First-principles data

Within r2SCAN+rVV10, a single manganese adatom at the B-type step edge, with its triangular microfacet, on platinum (111) (remark: this method missed its lab check on barriers; the slab's magnetism may be an artefact) is found to have a terrace migration energy for hopping, upper terrace of 0.168 eV, a hopping activation energy along the base of the step of 0.310 eV, a descent saddle-point energy for the hop mechanism, relative to the upper-edge adsorption site of 0.485 eV, an EES (hopping), descent saddle relative to terrace saddle of 0.387 eV, a descent saddle-point energy for the exchange mechanism, relative to the upper-edge adsorption site of 0.608 eV and an Ehrlich–Schwöbel barrier via atomic exchange (saddle-point energy at the step minus that on the terrace) of 0.510 eV. Within DFT (PBEsol), a single Au adatom at a B step (with a triangular microfacet) of Zr(0001) (remark: the same calculation in r2SCAN+rVV10 missed its lab check on barriers) is found to have a terrace migration energy for hopping, upper terrace of 0.105 eV, a hopping activation energy along the base of the step of 0.273 eV, a descent saddle-point energy for the hop mechanism, relative to the upper-edge adsorption site of 0.713 eV, an EES (hopping), descent saddle relative to terrace saddle of 0.695 eV, a descent saddle-point energy for the exchange mechanism, relative to the upper-edge adsorption site of 0.329 eV and an Ehrlich–Schwöbel barrier via atomic exchange (saddle-point energy at the step minus that on the terrace) of 0.311 eV. a single Ag adatom at a close-packed step on the Ir(100) surface was studied in DFT (PBEsol) (remark: the same calculation in r2SCAN+rVV10 missed its lab check on barriers), where its terrace migration energy for hopping, upper terrace equals 0.531 eV, its hopping activation energy along the base of the step equals 0.365 eV, its descent saddle-point energy for the hop mechanism, relative to the upper-edge adsorption site equals 0.727 eV and its EES (hopping), descent saddle relative to terrace saddle equals 0.173 eV. a single Fe adatom at a close-packed step on the Rh(100) surface was studied in DFT (PBEsol) (remark: the same calculation in r2SCAN+rVV10 missed its lab check on barriers), where its terrace migration energy for hopping, upper terrace equals 0.938 eV, its hopping activation energy along the base of the step equals 0.730 eV, its descent saddle-point energy for the hop mechanism, relative to the upper-edge adsorption site equals 1.307 eV, its EES (hopping), descent saddle relative to terrace saddle equals 0.500 eV, its descent saddle-point energy for the exchange mechanism, relative to the upper-edge adsorption site equals 1.072 eV and its Ehrlich–Schwöbel barrier via atomic exchange (saddle-point energy at the step minus that on the terrace) equals 0.266 eV. Within r2SCAN+rVV10, a single magnesium adatom at the B-type step edge, with its triangular microfacet, on hafnium (0001) (remark: this method missed its lab check on barriers; the slab's magnetism may be an artefact) is found to have a terrace migration energy for hopping, upper terrace of 0.145 eV, a hopping activation energy along the base of the step of 0.315 eV, a descent saddle-point energy for the hop mechanism, relative to the upper-edge adsorption site of 0.810 eV, an EES (hopping), descent saddle relative to terrace saddle of 0.689 eV, a descent saddle-point energy for the exchange mechanism, relative to the upper-edge adsorption site of 1.011 eV and an Ehrlich–Schwöbel barrier via atomic exchange (saddle-point energy at the step minus that on the terrace) of 0.890 eV. the isolated Ir adatom on Al(111) at an A step (square microfacet) was studied in DFT (PBEsol) (remark: the same calculation in r2SCAN+rVV10 missed its lab check on barriers; the adatom is metastable, as it's lower once it enters or rearranges the surface; it may sink or react before it hops), where its terrace migration energy for hopping, upper terrace equals 0.285 eV and its hopping activation energy along the base of the step equals 0.885 eV. a single Bi adatom at an A step (with a square microfacet) of Re(0001) was studied in RPBE (remark: the same calculation in r2SCAN+rVV10 missed its lab check on barriers), where its terrace migration energy for hopping, upper terrace equals 0.044 eV, its hopping activation energy along the base of the step equals 0.688 eV, its descent saddle-point energy for the hop mechanism, relative to the upper-edge adsorption site equals 0.226 eV and its EES (hopping), descent saddle relative to terrace saddle equals 0.241 eV. a single aluminum adatom at the B-type step edge, with its triangular microfacet, on ruthenium (0001) was studied in RPBE (remark: the same calculation in r2SCAN+rVV10 missed its lab check on barriers), where its terrace migration energy for hopping, upper terrace equals 0.188 eV, its hopping activation energy along the base of the step equals 0.280 eV, its descent saddle-point energy for the hop mechanism, relative to the upper-edge adsorption site equals 0.556 eV, its EES (hopping), descent saddle relative to terrace saddle equals 0.498 eV, its descent saddle-point energy for the exchange mechanism, relative to the upper-edge adsorption site equals 0.602 eV and its Ehrlich–Schwöbel barrier via atomic exchange (saddle-point energy at the step minus that on the terrace) equals 0.545 eV. a single Pd adatom at a close-packed step on the Au(100) surface was studied in RPBE (remark: the same calculation in r2SCAN+rVV10 missed its lab check on barriers), where its terrace migration energy for hopping, upper terrace equals 0.759 eV, its hopping activation energy along the base of the step equals 0.421 eV, its descent saddle-point energy for the hop mechanism, relative to the upper-edge adsorption site equals 0.898 eV, its EES (hopping), descent saddle relative to terrace saddle equals 0.084 eV, its descent saddle-point energy for the exchange mechanism, relative to the upper-edge adsorption site equals 0.386 eV and its Ehrlich–Schwöbel barrier via atomic exchange (saddle-point energy at the step minus that on the terrace) equals -0.429 eV. Within RPBE, a single Sn adatom at an A step (with a square microfacet) of Co(0001) (remark: the same calculation in r2SCAN+rVV10 missed its lab check on barriers) is found to have a terrace migration energy for hopping, upper terrace of 0.032 eV, a hopping activation energy along the base of the step of 0.222 eV, a descent saddle-point energy for the hop mechanism, relative to the upper-edge adsorption site of 0.484 eV, an EES (hopping), descent saddle relative to terrace saddle of 0.452 eV, a descent saddle-point energy for the exchange mechanism, relative to the upper-edge adsorption site of 0.549 eV and an Ehrlich–Schwöbel barrier via atomic exchange (saddle-point energy at the step minus that on the terrace) of 0.517 eV. the isolated Sb adatom on Ni(111) at an A step (square microfacet) was studied in RPBE (remark: the same calculation in r2SCAN+rVV10 missed its lab check on barriers), where its terrace migration energy for hopping, upper terrace equals 0.086 eV, its hopping activation energy along the base of the step equals 0.361 eV, its descent saddle-point energy for the hop mechanism, relative to the upper-edge adsorption site equals 0.551 eV, its EES (hopping), descent saddle relative to terrace saddle equals 0.499 eV, its descent saddle-point energy for the exchange mechanism, relative to the upper-edge adsorption site equals 0.336 eV and its Ehrlich–Schwöbel barrier via atomic exchange (saddle-point energy at the step minus that on the terrace) equals 0.284 eV.